Crystal  Symmetry  Case  Theory  Remark  Result
H_S defect in a free-standing 2H-WS2 monolayer  -  -  hybrid DFT (HSE06)  -  favored charge state with the Fermi energy at the gap centre 0.00 e; maximum stable charge state 1 e; minimum stable defect charge q_min -1 e
gaseous Al(SiH3)3⁻  -  doublet, anion of: tris(silyl)aluminium  ωB97X-D3(BJ)  -  ZPE 1.986 eV
SnCl4···SiH3N(CH3)2 reactant complex on the gas-phase ligand-exchange pathway to Sn(N(CH3)2)Cl3 + SiH3Cl  -  singlet  ωB97X-D3(BJ)  -  r_Si–Cl (bond formed during the reaction) 3.20 Å; Mayer bond index of the Si-Cl bond that the reaction creates 0.06
coherent, periodic (110) multilayer of perovskite-phase SrTiO3 and LaAlO3  -  2 and 2 cation planes in turn, stress-free, space group P2/m  DD-PBE0 on r²SCAN+rVV10 geometries  not checked against measurements  theoretical bandgap 4.08 eV
amorphous InGaZnO4 with 6.9 OH per 100 Å² of surface  -  tricarbonyl(trimethylenemethane)ruthenium adsorbed on a full inhibitor layer of butanethiol (bound by BuSH + OH* → C4H9S* + H2O; 5.2 per nm²), 1.16 nm² cell, gas at 10 Pa  transition-state theory on rev-vdW-DF2//r²SCAN+rVV10  not checked against measurements; one patch of a glass that a learned potential made; the slab has a lower form; with estimated vibrations  log10 θeq of the intact molecule at 250 °C, neglecting reactions -9.9
Pca2₁ Hf0.5Zr0.5O2 with Y on 3.12% and Ta on 3.12% of the cation sites  -  stress-free, one quasi-random Hf15Zr15YTaO64 cell, single domain, axis 1 the long one and 3 along the polarization as counted from fluorite  r²SCAN+rVV10  not checked against measurements  piezoelectric constant e33 -1.55 C/m2; piezoelectric constant e31 -1.71 C/m2; piezoelectric constant e32 -1.66 C/m2; piezoelectric constant e15 -0.25 C/m2; piezoelectric constant e24 0.69 C/m2
the gas-phase dissociative ionization e⁻ + CHFBr2 → CFBr2 + H⁺ + 2 e⁻  -  -  r²SCAN-D4//ωB97X-D3(BJ)  -  0 K thermochemical threshold energy 17.46 eV
bixbyite indium oxide  Ia-3  V_In, charge +1, spin 1, on the In site with 6 O at a mean 2.19 Å, about C1 symmetry, nucleus: In with 6 O at 2.12 to 2.47 Å, 4.17 Å from the atom with the most spin, mean of 2 alike  hybrid DFT (HSE06)  a lower, rearranged state exists; the state is in doubt  ¹¹⁵In nuclear quadrupole coupling constant 214 MHz; quadrupole asymmetry parameter 0.36; local spin population from Voronoi analysis -0.001 electrons; l = 0 projected spin population in the atom's PAW sphere -0.001 electrons; site-projected net spin of p character (PAW sphere) -0.001 electrons; d contribution to the site's PAW-sphere spin magnetisation 0.001 electrons